compound  case  theory  remark  result
bare C54-TiSi2(001)  surface Si atom (bonded to Si and 3 Ti, and to N of the adsorbate; 0.1 Å above the adsorbate-free surface's top heavy atom) beside intact adsorbed SiH2(NHtBu)2, coverage 0.64 per nm²  r2SCAN+rVV10  the thin slab distorts; the surface is metastable, as it has a lower form; at best metastable, as a reacted form is lower  Si–Si bond length 2.39 Å; smallest bond length d(Si–Ti) 2.54 Å; largest bonded Si–Ti distance 2.72 Å; surface–adsorbate Si–N bond length 2.05 Å
Si(111):Cl with a single Cl on every topmost Si atom  surface Si atom (bonded to Si, and to 3 O of the adsorbate; 1.7 Å below the adsorbate-free surface's top heavy atom) beside reacted RuO4 (split into ClO2Ru (with Cl from the slab, on Si) and 2 × O (on Si)), surface coverage 0.87 nm⁻²  r2SCAN+rVV10  other products may be lower  Si–Si bond length 2.29 Å; length of the shortest silicon–oxygen bond to the adsorbate 1.60 Å; distance from Si to its farthest bonded O neighbour in the adsorbate 1.63 Å